| Compound | Case | Theory | Sc–F nearest-neighbour bond length for charge +1 [Å] | Sc dopant offset from the lattice site at q = +1 [Å] | Sc–F nearest-neighbour bond length for charge 0 [Å] | Sc dopant offset from the lattice site at q = 0 [Å] |
|---|---|---|---|---|---|---|
| tetragonal MgF2 | scandium substituting for magnesium | hybrid DFT (HSE06) | 2.00 | 0.00 | 2.08 | 0.00 |